Calculated properties

- barium yttrium titanium oxide (Ba2YTi3O8) (P4/mmm, tetragonal): r2SCAN+U formation energy -3.30 eV/atom
- barium osmium nitride (Ba3OsN3) (P6_3/m, hexagonal): r2SCAN N quadrupolar coupling constant CQ (absolute value) 0.574 MHz, highest N NQR frequency 0.490 MHz
- Co3Ga intermetallic (I4/mmm, tetragonal): r2SCAN N_3d(EF) of Co in states/(eV·Co atom) 0.61, N_4s(EF) of Ga in states/(eV·Ga atom) 0.047, N_4p(EF) of Ga in states/(eV·Ga atom) 0.25
- potassium calcium ruthenium chloride (KCaRuCl6) (P-31c, trigonal): r2SCAN+rVV10 shifted to the HSE06 gap refractive index n (λ → ∞) 1.77, high-frequency dielectric constant ε∞ 3.12, real refractive index (589 nm) 1.83, Δn (long-wavelength limit) 0.028, Δn at 589 nm 0.037, direct-transition absorption onset at α = 1 × 10⁴ cm⁻¹ 2.25 eV
- rubidium palladium phosphide (Rb2Pd3P2) (C2, monoclinic): r2SCAN+rVV10 N_4d(EF) of Pd in states/(eV·Pd atom) 0.32, N_3p(EF) of P in states/(eV·P atom) 0.76
- Ti6RhSn2 intermetallic (P-62m, hexagonal): r2SCAN total magnetic moment per atom 0.00 Bohr magnetons per atom
- La2Y2S3 (C2/m): r2SCAN+rVV10 (remark: metallic, and in good metals electrons carry most of the heat) bulk modulus divided by modulus of rigidity 1.86, longitudinal sound velocity 4.93 km s⁻¹, transverse elastic wave velocity vt 2.76 km s⁻¹, mean sound speed 3.07 km s⁻¹, characteristic Debye temperature Θ 309 K, κL,min 0.66 W/m-K
- cerium silver chloride (CeAg3Cl7) (Cm, monoclinic): r2SCAN with spin–orbit coupling valence-band spin-splitting energy 15 meV, valence-band spin-splitting coefficient α 0.17 eV Å, spin splitting ΔCB 13 meV
- MnSb2O4 (P4_2/mbc, tetragonal): r2SCAN+U elastic constant C11 56.8 GPa, elastic constant C12 49.4 GPa, elastic constant C13 27.4 GPa, elastic constant C33 109 GPa, elastic constant C44 18.7 GPa, elastic constant C66 37.9 GPa
- Ti8MoAl2 intermetallic (C2/m, monoclinic): r2SCAN cell volume per atom 16.8 A^3/atom
- Y2PdAu intermetallic (P4/mmm, tetragonal): r2SCAN ħω_p (intraband, unscreened) 5.87 eV, ħω of the lowest plasmon 11.57 eV, negative of the ratio of the real to the imaginary part of the permittivity at 633 nm 1.0, solar absorptance αs (opaque) 37 %, luminous transmittance T_lum for a 10 nm thin film 59 %, spectral width of the hyperbolic regime 0.00 eV
- penkvilksite-1M (Na2TiSi4O11·2H2O): HSE06 calculated smallest direct gap 5.27 eV, calculated band gap with SOC 5.26 eV
- palladium rhodium fluoride (PdRhF6) (P2_1/c, monoclinic): HSE06 calculated smallest direct gap 1.69 eV
- rhodium indium tin sulfide (Rh3InSnS2) (R-3m, rhombohedral): r2SCAN density of states at the Fermi level with spin-orbit coupling 0.18 per eV per atom
- hafnium nickel antimonide (Hf2Ni2Sb) (P4/mbm, tetragonal): r2SCAN mean net atomic charge of Hf from Bader analysis 1.56 e, mean net atomic charge of Ni from Bader analysis -1.16 e, mean net atomic charge of Sb from Bader analysis -0.79 e
- PdCuAu intermetallic (Cmcm, orthorhombic): r2SCAN real part of the dielectric constant at a wavelength of 633 nm -7.7, imaginary relative permittivity (2nk) at 633 nm 17